Simulation summary

NiLi (space group Pm-3m) / DFT-LDA / density of states within about 0.2 eV of the Fermi level: 0.728 states/eV per atom / mean Fermi velocity: 4.271 10⁵ m/s
CoCu3 (space group C2/m, #12) / HSE06 hybrid DFT (remark: doubtful) / volume: 11.9 Å³/atom
ordered In0.8Ga0.2As0.8Sb0.2 (space group R3m, #160) / r2SCAN+D4 (remark: doubtful: so small a gap may close between the k-points) / theoretical band gap: 0.07 eV
Ba2SrSO6 (space group Fm-3m), at 3 GPa / HSE06 hybrid DFT / theoretical smallest direct gap: 5.651 eV
AgCuAlGaTe4 (space group I-4, #82) / DFT (PBEsol) / bulk modulus: 53 GPa
Sc3Os3Ge2Si (space group P-62m) / MACE-MPA-0 (machine-learned potential) / bulk modulus: 174 GPa
WAg2 (space group Immm) / EAM (force field) / shear modulus (Hill average): 35.16 GPa / Young's modulus (Hill average): 97.38 GPa / Poisson's ratio (Hill average): 0.385 / longitudinal speed of sound in a polycrystal: 3.839 km/s / transverse speed of sound in a polycrystal: 1.662 km/s / elastic Debye temperature: 215.8 K
ScMnCuPt (space group F-43m, #216) / rMS-RPBEl / magnetic moment: 1.09 μB/atom
Hf3RhCu2 (space group P4/mmm) / DFT (PBEsol) / density of states within about 0.2 eV of the Fermi level: 1.056 states/eV per atom / shear modulus (Hill average): 37.48 GPa / Young's modulus (Hill average): 104.1 GPa / elastic constant C11: 185.4 GPa / elastic constant C12: 157.6 GPa / elastic constant C13: 133.1 GPa
ordered Mg0.5Zn0.5Hf0.25Zr1.75 (space group I4mm, #107) / MS1 / density of states within about 0.4 eV of the Fermi level: 0.838 states/eV per atom
Mg2Y3Sc (space group P4/mmm), -1.5% uniaxial strain along [100] / PET-OMAD-S (machine-learned potential) / lowest optical phonon at the zone centre (negative if imaginary): 79.12 cm⁻¹
NaLi2P (space group R3m) / HSE06 hybrid DFT / theoretical smallest direct gap: 1.220 eV